DFT results

Be2SSe (P-4m2), Te substituting for S, 1 in 16 by HSE12 -> calculated largest spacing between adjacent energy levels near the Fermi level 3.602 eV, calculated energy gap between occupied and unoccupied states 3.602 eV
TiCu6Al6 (C2/m), neutral interstitial carbon (C_i), supercell size: 26 atoms, reference: pure elements by r²SCAN -> E_f 1.87 eV
AgCrTiS4 (P2/m), cadmium-on-silver substitution (Cd_Ag) (site 1 of 2), 1/4 substitution by MACE-MPA-0 (machine-learned potential) -> substitution energy E_sub -0.56 eV
beta-selenium dioxide, iron-on-selenium substitution (Fe_Se) (site 1 of 2), with 25% iron by r²SCAN+rVV10 -> total spin moment per cell 4 Bohr magnetons, largest local magnetic moment (spin contribution) 2.970 Bohr magnetons
magnesium metagermanate (P21/m) by PBEsol+D3(BJ) (remark: doubtful: it includes the strain energy of another functional's geometry) -> enthalpy of formation -2.16 eV/atom [measured: MgGeO3 (phase not stated): formation enthalpy -1208.3 kJ/mol (298 K)]
Li4NpO5 (I4/m) by HISS -> volume 9.7 Å3/atom
Sr2CaPt7Al2 (C2/m) by r²SCAN -> unit cell dimension a 9.682 angstrom, b-axis length 5.592 angstrom, lattice parameter c 8.985 angstrom
lead dioxide (Pnma), tin-on-lead substitution (Sn_Pb), 1/8 substitution by PET-OMAD-S (machine-learned potential) -> substitution energy E_sub -2.27 eV
Si2Te3 (P-31m), sheet, 3 layers by r²SCAN+rVV10 -> cleavage energy Ecl 0.34 J/m^2
Au8In(100) surface (C2/m), slab thickness = 8.6 Å by HSE (remark: doubtful) -> mean density of states in a window of roughly ±0.2 eV centred on EF 0.259 states/eV per atom
hexagonal LaH3O3(0001) surface, slab thickness = 9.5 Å by r²SCAN+D3(BJ)+SOC -> IP 5.68 eV
Cs2MgZnAg2S4 (C222) by DD-RSH-CAM -> median optical transition energy 7.930 eV
potassium tetrafluoromanganate(III) (P21/c), (010) surface plane, slab thickness = 11.5 Å by PBEsol+DMFT -> largest local d moment surviving at long times in the paramagnet 3.928 Bohr magnetons, largest equal-time local magnetic moment of any d shell 3.979 Bohr magnetons
Cu10Zn8InSn (I4/mmm) by r²SCAN+D3(BJ) -> volume 13.1 Å3/atom
ScRuIn(10-10) surface (P-62m), slab thickness = 17.5 Å by HSE -> electron work function 4.16 eV
ZrSnS3Se (Imm2) by HSE -> calculated largest spacing between adjacent energy levels near the Fermi level 0.717 eV, calculated energy gap between occupied and unoccupied states 0.717 eV
InSnBi(100) surface (I4mm), slab thickness = 5.4 Å by r²SCAN -> surface energy γ 0.24 J/m^2
NbWRh2Ni4 (Cmmm) by mBEEF -> mean density of states in a window of roughly ±0.4 eV centred on EF 0.897 states/eV per atom
La6Sc3CoPt5 (Pm), middle pair by r²SCAN -> mean density of states in a window of roughly ±0.4 eV centred on EF 0.930 states/eV per atom, pair interaction energy (negative = attractive) -0.055 eV
InGa3S4 (R3m), neutral interstitial gallium (Ga_i), 32 atoms/cell by vdW-DF3-opt2 -> calculated largest spacing between adjacent energy levels near the Fermi level 0.906 eV, calculated energy gap between occupied and unoccupied states 0.000 eV
Pt2PdSi4(11-20) surface (R-3m), slab thickness = 9.6 Å by HISS -> calculated band-gap energy 0.00 eV
ReSTe (F-43m), tungsten-on-rhenium substitution (W_Re), 1/16 substitution by HSE (remark: doubtful: it includes the strain energy of another functional's geometry) -> substitution energy E_sub -0.40 eV
Pb3CdSeTe3(010) surface (Cm), slab thickness = 11.0 Å by HISS (remark: doubtful: it includes the strain energy of another functional's geometry) -> surface energy γ 0.34 J/m^2
KTlSe3 (Cmc21) by PBEsol+D3 (remark: doubtful: it includes the strain energy of another functional's geometry) -> enthalpy of formation -0.52 eV/atom